Crystal, Space group, Case, Functional, Density of states within about 0.2 eV of the Fermi level [states/eV per atom]
NiBi₂(001) surface, Pa3̄, 9.7 Å film, HISS, 0.398